DFT results

* gas-phase dissociation BH3(NMe3) → BH3 + NMe3: CCSD(T)//ωB97X-D3(BJ) (remark: not checked against measurements) bond dissociation energy (BDE) at 0 K 1.58 eV
* CCl → C + Cl (gas phase): B2GP-PLYP-D3(BJ)//ωB97X-D3(BJ) (remark: not checked against measurements) bond dissociation energy (BDE) at 0 K 4.03 eV
* gas-phase dissociation C6H5Cl → C6H4Cl (SMILES Clc1[c]cccc1) + H, parent molecule: chlorobenzene: CCSD(T)//ωB97X-D3(BJ) (remark: not checked against measurements) bond dissociation energy (BDE) at 0 K 4.88 eV
* gas-phase dissociation LaH(vinyl)2 → LaH(vinyl) + C2H3: CCSD(T)//ωB97X-D3(BJ) (remark: not checked against measurements) bond dissociation energy (BDE) at 0 K 3.37 eV
* cleavage of the PH2–SiH3 bond in gas-phase PH2(SiH3): r²SCAN-D4//ωB97X-D3(BJ) (remark: not checked against measurements) bond dissociation energy (BDE) at 0 K 2.82 eV
* NBr → N + Br (gas phase): ωB97M-V//ωB97X-D3(BJ) (remark: not checked against measurements) bond dissociation energy (BDE) at 0 K 2.11 eV
* gas-phase bond fission of BFBr2 yielding BFBr + Br: ωB97M-V//ωB97X-D3(BJ) (remark: not checked against measurements) bond dissociation energy (BDE) at 0 K 4.32 eV
* gas-phase dissociation SiMe3(OiPr) → SiMe3 + OiPr: PBE0-D3(BJ)//ωB97X-D3(BJ) (remark: not checked against measurements) bond dissociation energy (BDE) at 0 K 4.82 eV
* gas-phase bond fission of HCOF yielding CHF + O: PBE0-D3(BJ)//ωB97X-D3(BJ) (remark: not checked against measurements) bond dissociation energy (BDE) at 0 K 8.11 eV
* gas-phase dissociation AlMe2(vinyl) → AlMe(vinyl) + CH3: CCSD(T)//ωB97X-D3(BJ) (remark: not checked against measurements) bond dissociation energy (BDE) at 0 K 3.57 eV
* reaction S(OH)(g) → S(g) + OH(g): ωB97M-V//ωB97X-D3(BJ) (remark: not checked against measurements) bond dissociation energy (BDE) at 0 K 3.37 eV
* gas-phase dissociation MoO(NMe2)2 → Mo(NMe2)2 + O: PBE0-D3(BJ)//ωB97X-D3(BJ) (remark: not checked against measurements) bond dissociation energy (BDE) at 0 K 6.42 eV
* gas-phase dissociation ZrCpH2 → ZrH2 + Cp: r²SCAN-D4//ωB97X-D3(BJ) (remark: not checked against measurements) bond dissociation energy (BDE) at 0 K 4.45 eV
* gas-phase bond fission of PO2I yielding POI + O: ωB97M-V//ωB97X-D3(BJ) (remark: not checked against measurements) bond dissociation energy (BDE) at 0 K 4.96 eV
* the gas-phase dissociation Te(SiMe3)Cl → Te(SiMe3) + Cl: ωB97M-V//ωB97X-D3(BJ) (remark: not checked against measurements) bond dissociation energy (BDE) at 0 K 2.59 eV
* gas-phase bond fission of MgCl(NCO) yielding Mg(NCO) + Cl: CCSD(T)//ωB97X-D3(BJ) (remark: not checked against measurements) bond dissociation energy (BDE) at 0 K 4.76 eV
* gas-phase dissociation RhCp(CO)(PF3) → RhCp(PF3) + CO: B2GP-PLYP-D3(BJ)//ωB97X-D3(BJ) (remark: not checked against measurements; a ground state's spin is unsure) bond dissociation energy (BDE) at 0 K 2.63 eV
* the gas-phase dissociation ZrF4 → ZrF3 + F: B2GP-PLYP-D3(BJ)//ωB97X-D3(BJ) (remark: not checked against measurements) bond dissociation energy (BDE) at 0 K 6.71 eV
* gas-phase dissociation Mo(CO)4(NMe3) → Mo(CO)4 + NMe3: PBE0-D3(BJ)//ωB97X-D3(BJ) (remark: not checked against measurements) bond dissociation energy (BDE) at 0 K 1.41 eV
* gas-phase bond fission of SiCl3(NSi2H6) yielding SiCl2(NSi2H6) + Cl: PBE0-D3(BJ)//ωB97X-D3(BJ) (remark: not checked against measurements) bond dissociation energy (BDE) at 0 K 4.67 eV
* gas-phase dissociation MoO2Cl(OtBu) → MoO2(OtBu) + Cl: r²SCAN-D4//ωB97X-D3(BJ) (remark: not checked against measurements) bond dissociation energy (BDE) at 0 K 4.48 eV
* gas-phase dissociation SnMe3(NEt2) → SnMe3 + NEt2: r²SCAN-D4//ωB97X-D3(BJ) (remark: not checked against measurements) bond dissociation energy (BDE) at 0 K 2.39 eV
* gas-phase dissociation MoCl(OEt) → Mo(OEt) + Cl: CCSD(T)//ωB97X-D3(BJ) (remark: not checked against measurements) bond dissociation energy (BDE) at 0 K 4.34 eV
* gas-phase dissociation WCp(CO)2(NO) → WCp(CO)2 + NO: PBE0-D3(BJ)//ωB97X-D3(BJ) (remark: not checked against measurements; a ground state's spin is unsure) bond dissociation energy (BDE) at 0 K 4.14 eV
* gas-phase dissociation c-C3F6O → C3F5O (SMILES FC(F)(F)[C]1OC1(F)F) + F, parent molecule: hexafluoropropylene oxide: r²SCAN-D4//ωB97X-D3(BJ) (remark: not checked against measurements) bond dissociation energy (BDE) at 0 K 4.92 eV
* gas-phase bond fission of CoF(CO) yielding Co(CO) + F: PBE0-D3(BJ)//ωB97X-D3(BJ) (remark: not checked against measurements) bond dissociation energy (BDE) at 0 K 5.49 eV
* gas-phase dissociation GeCl3(NHtBu) → GeCl3 + NHtBu: B2GP-PLYP-D3(BJ)//ωB97X-D3(BJ) (remark: not checked against measurements) bond dissociation energy (BDE) at 0 K 3.46 eV
* gas-phase bond fission of AuCl(N2) yielding Au(N2) + Cl: CCSD(T)//ωB97X-D3(BJ) (remark: not checked against measurements; a ligand is only loosely held, with no true bond) bond dissociation energy (BDE) at 0 K 4.04 eV
* gas-phase bond fission of PdOCl yielding PdO + Cl: B2GP-PLYP-D3(BJ)//ωB97X-D3(BJ) (remark: not checked against measurements) bond dissociation energy (BDE) at 0 K 3.08 eV
* the gas-phase dissociation WClBr2 → WBr2 + Cl: ωB97M-V//ωB97X-D3(BJ) (remark: not checked against measurements) bond dissociation energy (BDE) at 0 K 4.43 eV
* gas-phase dissociation MeNHNH2 → NHMe + NH2, parent molecule: methylhydrazine: r²SCAN-D4//ωB97X-D3(BJ) (remark: not checked against measurements) bond dissociation energy (BDE) at 0 K 2.36 eV
* gas-phase bond fission of SnCl3 yielding SnCl2 + Cl: r²SCAN-D4//ωB97X-D3(BJ) (remark: not checked against measurements) bond dissociation energy (BDE) at 0 K 2.01 eV